Compound & Symmetry & System & Theory & Remark & Result \\
\hline
LaSeS & #8 & - & DFT (PBEsol) & doubtful & direction-averaged hole mass mh (harmonic mean) 0.568 m₀ \\
Sc2MnS4 & #12 & As at the S position (4-fold site), on 1 of 16 sublattice sites & hybrid DFT (HSE06) & doubtful: it includes the strain energy of another functional's geometry & energy of substitution 3.25 eV \\